Computed values

r2SCAN+rVV10//rev-vdW-DF2 run on Ir(acetylacetonato)3 on (111)-oriented Ir with predeposited Al at an areal density of 11.2 atoms/nm², 1.61 nm² cell, acac: acetylacetonate (remark: the same calculation in rev-vdW-DF2 missed its lab check on clean surfaces; the surface itself rearranges; the layer rearranges into a higher form than its reference, and a lower one may exist; the search may have missed a lower arrangement of the layer) finished: adsorption energy E_ads (negative = bound) = -4.20 eV, adsorption energy relative to that on the clean surface (positive = destabilized) = -1.14 eV
optB88-vdW//rev-vdW-DF2 run on NH3 adsorbed on CH2CHCH2-precovered Ru(0001) with 2.9 CH2CHCH2 per nm², surface cell area 1.02 nm² (remark: the same calculation in rev-vdW-DF2 missed its lab check on clean surfaces) finished: adsorption energy E_ads (negative = bound) = -0.71 eV, adsorption energy relative to that on the clean surface (positive = destabilized) = 0.45 eV
HSE06-D3//r2SCAN+rVV10 run on Mo(C6H6)2 on OH/H-terminated Si(100)-(2×1), one of each per dimer, with the OH groups all on one side of the dimer row, coverage 0.85 × 10¹⁴ cm⁻², molecular state (remark: not checked against measurements; the surface is metastable, as it has a lower form) finished: adsorption energy (negative if bound) = -0.93 eV
rev-vdW-DF2 run on Al(CH3)2Cl adsorbed on the Al-terminated RuAl(100) surface precovered with 14.9 Al atoms/nm², surface cell area 1.07 nm² (remark: this method missed its lab check on clean surfaces; the layer is metastable) finished: adsorption energy E_ads (negative = bound) = -1.20 eV, adsorption energy relative to that on the clean surface (positive = destabilized) = 0.58 eV
optB88-vdW//rev-vdW-DF2 run on HCOOH adsorbed on C6H6-precovered Mo(321) with 1.2 C6H6 per nm², surface cell area 1.67 nm² (remark: the same calculation in rev-vdW-DF2 missed its lab check on clean surfaces) finished: adsorption energy E_ads (negative = bound) = -1.83 eV
rev-vdW-DF2//r2SCAN+rVV10 run on Zr(NMe2)4 adsorbed on GaN(0001), with OH on three in four of the top Ga atoms and H2O on the rest, coverage 0.95 per nm², intact (remark: not checked against measurements; the slab has an unscreened polarization field; the surface is metastable, as it has a lower form; at best metastable, as a reacted form is lower in r2SCAN+rVV10) finished: adsorption energy (negative if bound) = -0.98 eV
rev-vdW-DF2 run on MoF5 adsorbed on Si-terminated tetragonal MoSi2(112) precovered with 3.2 N(CH3)2 per nm², 1.24 nm² cell (remark: this method missed its lab check on clean surfaces; an adsorbed state may be short-lived; it may split as it lands) finished: adsorption energy E_ads (negative = bound) = -2.70 eV, adsorption energy relative to that on the clean surface (positive = destabilized) = 0.05 eV
optB88-vdW//rev-vdW-DF2 run on SiH2I2 adsorbate on Si-terminated Mo3Si(110) bearing 5.9 I atoms nm⁻², surface cell area 1.35 nm² (remark: the same calculation in rev-vdW-DF2 missed its lab check on clean surfaces) finished: adsorption energy E_ads (negative = bound) = -0.52 eV
r2SCAN+rVV10 run on iPrOH adsorbed on fluorinated monoclinic HfO2(001), with 7.6 bridging F per nm², coverage 0.95 × 10¹⁴ cm⁻², molecular state (remark: not checked against measurements; one of several forms of this termination; the surface is metastable, as it has a lower form) finished: adsorption energy (negative if bound) = -1.66 eV
rev-vdW-DF2//r2SCAN+rVV10 run on NO adsorbed on α-cristobalite SiO2(101) with 4.9 Si-CH3 per nm², coverage 0.61 per nm², intact (remark: not checked against measurements; at best metastable, as a reacted form is lower in r2SCAN+rVV10) finished: adsorption energy (negative if bound) = -0.14 eV
r2SCAN+rVV10//rev-vdW-DF2 run on CH2CHCCH–TiSi2(131) adsorption system (Strukturbericht C54 substrate, Si/Ti termination, Miller indices in the a < b < c setting) (remark: the same calculation in rev-vdW-DF2 missed its lab check) finished: adsorption energy E_ads (negative = bound) = -3.74 eV, formation energy referenced to gas-phase CH4 and H2 = 3.89 eV
optB88-vdW//rev-vdW-DF2 run on (CH3)2NNH2 adsorbed on CH2CHCH2-precovered Rh(111) with 3.0 CH2CHCH2 per nm², surface cell area 1.01 nm² (remark: the same calculation in rev-vdW-DF2 missed its lab check on clean surfaces) finished: adsorption energy E_ads (negative = bound) = -1.00 eV, adsorption energy relative to that on the clean surface (positive = destabilized) = 0.73 eV
ωB97M-V//r2SCAN+rVV10 run on EtSH adsorbed on 4H-SiC(000-1), with one H on each top C atom, coverage 1.02 × 10¹⁴ cm⁻², molecular state (remark: not checked against measurements) finished: adsorption energy (negative if bound) = -0.36 eV
rev-vdW-DF2 run on SiH4 adsorbed on the CH2CHCH2-precovered (1.7 nm⁻²), Ni/Si-terminated NiSi(111) surface, surface cell area 1.16 nm² (remark: this method missed its lab check on clean surfaces; it may split as it lands) finished: adsorption energy E_ads (negative = bound) = -0.29 eV
rev-vdW-DF2 run on adsorbed RuO4 on the mixed Ru/Si-terminated (110) surface of CsCl-type RuSi with a precoverage of 4.1 I atoms per nm², surface cell area 0.97 nm² (remark: this method missed its lab check on clean surfaces; the surface itself rearranges; the layer rearranges into a higher form than its reference, and a lower one may exist) finished: adsorption energy E_ads (negative = bound) = -3.69 eV, adsorption energy relative to that on the clean surface (positive = destabilized) = 1.05 eV
optB88-vdW//rev-vdW-DF2 run on CuCl adsorbed on the H-precovered Al-terminated θ-CuAl2(001) surface (19.2 H atoms/nm²), surface cell area 1.46 nm² (remark: the same calculation in rev-vdW-DF2 missed its lab check on clean surfaces) finished: adsorption energy E_ads (negative = bound) = -3.60 eV